1. amorphous InGaZnO4 of low density (5.24 g/cm³), O atom (bonded to 3 In; 3.32 Å from the defect) at interstitial H (charge +1; as a hydroxyl; nearest metals Ga at 2.5 Å, Zn at 2.7 Å, In at 2.9 Å, Ga at 3.0 Å and In at 3.0 Å): HSE06 on r²SCAN geometries (remark: such values missed their lab check; a learned potential made the glass) ¹⁷O C_Q 5.81 MHz
2. CH3C-covered Co(0001), A = 0.85 nm²: rev-vdW-DF2 (remark: not checked against measurements; a forced packing, past saturation) average formation energy per adsorbate at a coverage of 11.8 nm⁻², relative to gas-phase CH4 and H2 2.04 eV, average formation energy per adsorbate at a coverage of 12.9 nm⁻², relative to gas-phase CH4 and H2 2.56 eV
3. amorphous SiO2 with 4.1 OH/nm², (ethylcyclopentadienyl)(pyrrolyl)ruthenium adsorbed on a full inhibitor layer of bis(dimethylamino)dimethylsilane (bound by SiMe2(NMe2)2 + H* → SiC4H12N* + C2H7N; 2.1 per nm²), less one molecule per cell,, supercell area of 1.45 nm²: transition-state theory on r²SCAN+rVV10 (remark: not checked against measurements; one patch of a glass that a learned potential made; the reference layer relaxed to a lower form; the slab has a lower form; with estimated vibrations) Arrhenius parameter E_a of molecular desorption at 250 °C 0.91 eV, lg(A/s⁻¹) for desorption of the undissociated molecule, T = 250 °C 18.0, decadic logarithm of the molecular desorption rate constant in s⁻¹ at 150 °C 7.1, decadic logarithm of the molecular desorption rate constant in s⁻¹ at 250 °C 9.2, decadic logarithm of the molecular desorption rate constant in s⁻¹ at 350 °C 10.6
4. CCHCHCHC(C)CHC adsorbed on Ru(0001) with an O precoverage of 3.9 nm⁻², A = 1.02 nm²: rev-vdW-DF2 net atoms-in-molecules (AIM) charge of the adsorbate -1.29 e, ΔΦ (after minus before adsorption) -0.56 eV, maximum harmonic vibrational wavenumber of the adsorbate 3071 cm-1
5. antipolar orthorhombic (Pbca) Hf0.5Zr0.5O2 with Ce on 12.5% of the cation sites, stress-free, one quasi-random Hf14Zr14Ce4O64 cell: HSE06 on r²SCAN+rVV10 geometries (remark: not checked against measurements) total energy relative to the ferroelectric orthorhombic phase (Pca21) -0.9 meV per formula unit
6. isolated neutral Cd–Cd atom pair, lowest-energy state found, with respect to the isolated atoms: scalar-relativistic CCSD(T) (remark: not checked against measurements) two-body interaction energy at 1.8 Å separation 9.982 eV, two-body interaction energy at 2 Å separation 4.574 eV, two-body interaction energy at 2.2 Å separation 2.134 eV, two-body interaction energy at 2.4 Å separation 1.004 eV, two-body interaction energy at 2.6 Å separation 0.469 eV, two-body interaction energy at 2.8 Å separation 0.211 eV
7. amorphous Si3N4 surface with 4.3 NH2 nm⁻² and 4.3 NH nm⁻², reaction N-H* + HfI4 → N-HfI3* + HI at a full inhibitor layer of acetylacetone (enol) (bound by Hacac + NH2* → C5H7O2* + NH3; 3.4 per nm²), less one molecule per cell,, supercell area of 1.16 nm²: rev-vdW-DF2//r²SCAN+rVV10 (remark: not checked against measurements; its edge-sharing tetrahedra may be unusually reactive; one patch of a glass that a learned potential made; the slab has a lower form) net reaction energy with reactants and products at infinite separation 0.34 eV
8. gaseous OsF3, name: osmium trifluoride: ωB97M-V without VV10//ωB97X-D3(BJ) permanent dipole moment 1.13 D